compound, case, theory, remark, result
SrTiO3 (perovskite), "film orientation (110), biaxial strain -0.5%, space group Cm (No. 8), pseudocubic frame with a ≤ b", PBEsol on r2SCAN+rVV10 geometries, not checked against measurements; its symmetry isn't settled, "avg. Sr Born effective charge (BEC, aa component) 2.55 e; ⟨Z*_bb⟩ of Sr 2.56 e; ⟨Z*_cc⟩ of Sr 2.53 e; avg. Ti Born effective charge (BEC, aa component) 7.23 e; ⟨Z*_bb⟩ of Ti 7.23 e; ⟨Z*_cc⟩ of Ti 7.30 e"
SrGeO3 (perovskite), "stress-free, space group Pm-3m, pseudocubic axes a ≤ b ≤ c", PBEsol on r2SCAN+rVV10 geometries, not checked against measurements; its symmetry isn't settled, "avg. Sr Born effective charge (BEC, aa component) 2.59 e; ⟨Z*_bb⟩ of Sr 2.59 e; ⟨Z*_cc⟩ of Sr 2.59 e; avg. Ge Born effective charge (BEC, aa component) 4.54 e; ⟨Z*_bb⟩ of Ge 4.54 e; ⟨Z*_cc⟩ of Ge 4.54 e"
perovskite SrHfO3 with 2 Sc for Hf and 1 O vacancy in 8 formula units, "lowest arrangement found, stress-free, space group Pm, pseudocubic axes a ≤ b ≤ c", PBEsol on r2SCAN+rVV10 geometries, not checked against measurements, "avg. Sr Born effective charge (BEC, aa component) 2.53 e; ⟨Z*_bb⟩ of Sr 2.45 e; ⟨Z*_cc⟩ of Sr 2.50 e; avg. Hf Born effective charge (BEC, aa component) 5.71 e; ⟨Z*_bb⟩ of Hf 5.60 e; ⟨Z*_cc⟩ of Hf 5.58 e"
"perovskite SrHfO3:Mg,Nb (1 Mg_Hf + 2 Nb_Hf per 8 f.u.)", "lowest-energy configuration found, zero stress, space group P-1, pseudocubic axes with a ≤ b ≤ c", PBEsol on r2SCAN+rVV10 geometries, not checked against measurements, "avg. Sr Born effective charge (BEC, aa component) 2.54 e; ⟨Z*_bb⟩ of Sr 2.51 e; ⟨Z*_cc⟩ of Sr 2.55 e; avg. Mg Born effective charge (BEC, aa component) 2.35 e; ⟨Z*_bb⟩ of Mg 2.72 e; ⟨Z*_cc⟩ of Mg 2.71 e"
"(Y, Al) co-substituted perovskite SrTiO3 (3 Y on Sr sites and 3 Al on Ti sites per 8 formula units)", "SQS, no configurational averaging, zero stress, space group: P1, pseudocubic axes: a ≤ b ≤ c", PBEsol on r2SCAN+rVV10 geometries, not checked against measurements, "avg. Sr Born effective charge (BEC, aa component) 2.57 e; ⟨Z*_bb⟩ of Sr 2.55 e; ⟨Z*_cc⟩ of Sr 2.68 e; avg. Y Born effective charge (BEC, aa component) 3.92 e; ⟨Z*_bb⟩ of Y 4.03 e; ⟨Z*_cc⟩ of Y 3.85 e"
perovskite (SrTiO3)_8 containing 4 substitutional Ba at Sr positions, "one quasi-random cell, (001) film clamped to the lattice of SrRuO3, space group P42mc, pseudocubic axes a ≤ b", PBEsol on r2SCAN+rVV10 geometries, not checked against measurements; for one orientation of the dopants, "avg. Sr Born effective charge (BEC, aa component) 2.57 e; ⟨Z*_bb⟩ of Sr 2.57 e; ⟨Z*_cc⟩ of Sr 2.62 e; avg. Ba Born effective charge (BEC, aa component) 2.74 e; ⟨Z*_bb⟩ of Ba 2.74 e; ⟨Z*_cc⟩ of Ba 2.85 e"
perovskite SrTiO3 with 1 Hf for Ti in 4 formula units, "(111) film at -2% biaxial strain, space group P1, pseudocubic axes a ≤ b ≤ c", PBEsol on r2SCAN+rVV10 geometries, not checked against measurements; for one orientation of the dopants, "avg. Sr Born effective charge (BEC, aa component) 2.49 e; ⟨Z*_bb⟩ of Sr 2.52 e; ⟨Z*_cc⟩ of Sr 2.59 e; avg. Hf Born effective charge (BEC, aa component) 6.43 e; ⟨Z*_bb⟩ of Hf 6.38 e; ⟨Z*_cc⟩ of Hf 6.54 e"
perovskite (SrTiO3)_8 containing 4 substitutional Ca at Sr positions, "(001)-oriented film, +2% biaxial epitaxial strain, one SQS supercell, Pm symmetry, a_pc ≤ b_pc", PBEsol on r2SCAN+rVV10 geometries, not checked against measurements; for one orientation of the dopants, "avg. Sr Born effective charge (BEC, aa component) 2.67 e; ⟨Z*_bb⟩ of Sr 2.58 e; ⟨Z*_cc⟩ of Sr 2.45 e; avg. Ca Born effective charge (BEC, aa component) 2.49 e; ⟨Z*_bb⟩ of Ca 2.57 e; ⟨Z*_cc⟩ of Ca 2.55 e"
"(Y, F) co-substituted perovskite SrTiO3 (1 Y on Ti sites and 1 F on O sites per 8 formula units)", "lowest-energy config. found, stress = 0, SG P1, pseudocubic a ≤ b ≤ c", PBEsol on r2SCAN+rVV10 geometries, not checked against measurements, "avg. Sr Born effective charge (BEC, aa component) 2.52 e; ⟨Z*_bb⟩ of Sr 2.52 e; ⟨Z*_cc⟩ of Sr 2.57 e; avg. Ti Born effective charge (BEC, aa component) 6.30 e; ⟨Z*_bb⟩ of Ti 6.18 e; ⟨Z*_cc⟩ of Ti 5.81 e"
SrSnO3 (perovskite), "(111) layer biaxially strained by +2%, P21/c space group, pseudocubic axes a, b, c sorted from shortest to longest", PBEsol on r2SCAN+rVV10 geometries, not checked against measurements, "avg. Sr Born effective charge (BEC, aa component) 2.53 e; ⟨Z*_bb⟩ of Sr 2.53 e; ⟨Z*_cc⟩ of Sr 2.50 e; avg. Sn Born effective charge (BEC, aa component) 4.30 e; ⟨Z*_bb⟩ of Sn 4.30 e; ⟨Z*_cc⟩ of Sn 4.32 e"
perovskite (SrTiO3)_8 containing 4 substitutional Ba at Sr positions, "one quasi-random cell, (001) film clamped to the lattice of SrVO3, space group P42mc, pseudocubic axes a ≤ b", PBEsol on r2SCAN+rVV10 geometries, not checked against measurements; for one orientation of the dopants, "avg. Sr Born effective charge (BEC, aa component) 2.58 e; ⟨Z*_bb⟩ of Sr 2.58 e; ⟨Z*_cc⟩ of Sr 2.67 e; avg. Ba Born effective charge (BEC, aa component) 2.70 e; ⟨Z*_bb⟩ of Ba 2.70 e; ⟨Z*_cc⟩ of Ba 2.97 e"
perovskite (SrTiO3)_8 containing 1 substitutional Hf at Ti positions, "stress-free, space group R3, pseudocubic axes a ≤ b ≤ c", PBEsol on r2SCAN+rVV10 geometries, not checked against measurements, "avg. Sr Born effective charge (BEC, aa component) 2.54 e; ⟨Z*_bb⟩ of Sr 2.54 e; ⟨Z*_cc⟩ of Sr 2.54 e; avg. Ti Born effective charge (BEC, aa component) 6.69 e; ⟨Z*_bb⟩ of Ti 6.69 e; ⟨Z*_cc⟩ of Ti 6.69 e"
Sn-alloyed RP Sr2TiO4 (2 Ti → Sn per 4 f.u.), "lowest arrangement found, stress-free, space group Cmmm, the ideal Ruddlesden-Popper cell's axes a ≤ b", PBEsol on r2SCAN+rVV10 geometries, not checked against measurements; its symmetry isn't settled, "avg. Sr Born effective charge (BEC, aa component) 2.38 e; ⟨Z*_bb⟩ of Sr 2.38 e; ⟨Z*_cc⟩ of Sr 2.72 e; avg. Sn Born effective charge (BEC, aa component) 4.95 e; ⟨Z*_bb⟩ of Sn 4.95 e; ⟨Z*_cc⟩ of Sn 3.71 e"
Ruddlesden-Popper phase Sr4Zr3O10, "SG P21/c, stress = 0, ideal RP axes a ≤ b", PBEsol on r2SCAN+rVV10 geometries, not checked against measurements; the Ruddlesden-Popper cell can't hold tilts that may lower it, "avg. Sr Born effective charge (BEC, aa component) 2.43 e; ⟨Z*_bb⟩ of Sr 2.43 e; ⟨Z*_cc⟩ of Sr 2.58 e; avg. Zr Born effective charge (BEC, aa component) 5.88 e; ⟨Z*_bb⟩ of Zr 5.88 e; ⟨Z*_cc⟩ of Zr 5.51 e"
SrTiO3 (perovskite), "(111) film clamped to the lattice of SrIrO3, space group Cc, pseudocubic axes a ≤ b ≤ c", PBEsol on r2SCAN+rVV10 geometries, not checked against measurements, "avg. Sr Born effective charge (BEC, aa component) 2.54 e; ⟨Z*_bb⟩ of Sr 2.55 e; ⟨Z*_cc⟩ of Sr 2.55 e; avg. Ti Born effective charge (BEC, aa component) 6.87 e; ⟨Z*_bb⟩ of Ti 6.94 e; ⟨Z*_cc⟩ of Ti 6.94 e"
"(Na, F) co-substituted perovskite SrTiO3 (1 Na on Sr sites and 1 F on O sites per 4 formula units)", "most favorable arrangement found, cell and ions relaxed, space group Cm (No. 8), referred to pseudo-cubic axes a ≤ b ≤ c", PBEsol on r2SCAN+rVV10 geometries, not checked against measurements, "avg. Sr Born effective charge (BEC, aa component) 2.42 e; ⟨Z*_bb⟩ of Sr 2.59 e; ⟨Z*_cc⟩ of Sr 2.56 e; avg. Na Born effective charge (BEC, aa component) 1.15 e; ⟨Z*_bb⟩ of Na 1.13 e; ⟨Z*_cc⟩ of Na 1.12 e"
perovskite SrTiO3 with 1 Hf for Ti in 4 formula units, "(001) film clamped to the lattice of LaNiO3, space group P4, pseudocubic axes a ≤ b", PBEsol on r2SCAN+rVV10 geometries, not checked against measurements; for one orientation of the dopants, "avg. Sr Born effective charge (BEC, aa component) 2.47 e; ⟨Z*_bb⟩ of Sr 2.47 e; ⟨Z*_cc⟩ of Sr 2.68 e; avg. Hf Born effective charge (BEC, aa component) 6.40 e; ⟨Z*_bb⟩ of Hf 6.40 e; ⟨Z*_cc⟩ of Hf 6.04 e"
"SrTiO3 perovskite (1 In replacing Ti, 1 H interstitial, 8-f.u. cell)", "lowest-energy config. found, stress = 0, SG P1, pseudocubic a ≤ b ≤ c", PBEsol on r2SCAN+rVV10 geometries, not checked against measurements, "avg. Sr Born effective charge (BEC, aa component) 2.49 e; ⟨Z*_bb⟩ of Sr 2.53 e; ⟨Z*_cc⟩ of Sr 2.62 e; avg. Ti Born effective charge (BEC, aa component) 6.63 e; ⟨Z*_bb⟩ of Ti 6.20 e; ⟨Z*_cc⟩ of Ti 5.93 e"
a (111) superlattice of perovskite SrTiO3 and SrZrO3, "3 and 1 cation planes in turn, stress-free, space group P-1, pseudocubic axes a ≤ b ≤ c", PBEsol on r2SCAN+rVV10 geometries, not checked against measurements, "avg. Sr Born effective charge (BEC, aa component) 2.49 e; ⟨Z*_bb⟩ of Sr 2.50 e; ⟨Z*_cc⟩ of Sr 2.58 e; avg. Ti Born effective charge (BEC, aa component) 7.00 e; ⟨Z*_bb⟩ of Ti 6.91 e; ⟨Z*_cc⟩ of Ti 6.92 e"
"SrTiO3 perovskite (1 Sc replacing Ti, 1 H interstitial, 4-f.u. cell)", "lowest-energy config. found, stress = 0, SG P1, pseudocubic a ≤ b ≤ c", PBEsol on r2SCAN+rVV10 geometries, not checked against measurements, "avg. Sr Born effective charge (BEC, aa component) 2.44 e; ⟨Z*_bb⟩ of Sr 2.55 e; ⟨Z*_cc⟩ of Sr 2.58 e; avg. Ti Born effective charge (BEC, aa component) 6.81 e; ⟨Z*_bb⟩ of Ti 6.10 e; ⟨Z*_cc⟩ of Ti 5.77 e"
Zr-alloyed RP Sr2TiO4 (1 Ti → Zr per 4 f.u.), "SG P4/m, stress = 0, ideal RP axes a ≤ b", PBEsol on r2SCAN+rVV10 geometries, not checked against measurements, "avg. Sr Born effective charge (BEC, aa component) 2.37 e; ⟨Z*_bb⟩ of Sr 2.37 e; ⟨Z*_cc⟩ of Sr 2.74 e; avg. Zr Born effective charge (BEC, aa component) 6.43 e; ⟨Z*_bb⟩ of Zr 6.43 e; ⟨Z*_cc⟩ of Zr 4.94 e"
Ruddlesden-Popper phase Sr3Ti2O7, "(001) film at +2% biaxial strain, space group Fmm2, the ideal Ruddlesden-Popper cell's axes a ≤ b", PBEsol on r2SCAN+rVV10 geometries, not checked against measurements; functionals give different space groups, "avg. Sr Born effective charge (BEC, aa component) 2.44 e; ⟨Z*_bb⟩ of Sr 2.44 e; ⟨Z*_cc⟩ of Sr 2.69 e; avg. Ti Born effective charge (BEC, aa component) 6.50 e; ⟨Z*_bb⟩ of Ti 6.50 e; ⟨Z*_cc⟩ of Ti 5.93 e"
perovskite SrZrO3, "(001) film at +2% biaxial strain, space group Pnma, pseudocubic axes a ≤ b", PBEsol on r2SCAN+rVV10 geometries, not checked against measurements, "avg. Sr Born effective charge (BEC, aa component) 2.52 e; ⟨Z*_bb⟩ of Sr 2.52 e; ⟨Z*_cc⟩ of Sr 2.42 e; avg. Zr Born effective charge (BEC, aa component) 5.88 e; ⟨Z*_bb⟩ of Zr 5.88 e; ⟨Z*_cc⟩ of Zr 6.06 e"
perovskite SrTiO3, "(111) film clamped to the lattice of SrMoO3, space group Cc, pseudocubic axes a ≤ b ≤ c", PBEsol on r2SCAN+rVV10 geometries, not checked against measurements; functionals give different space groups, "avg. Sr Born effective charge (BEC, aa component) 2.55 e; ⟨Z*_bb⟩ of Sr 2.55 e; ⟨Z*_cc⟩ of Sr 2.55 e; avg. Ti Born effective charge (BEC, aa component) 6.66 e; ⟨Z*_bb⟩ of Ti 6.78 e; ⟨Z*_cc⟩ of Ti 6.81 e"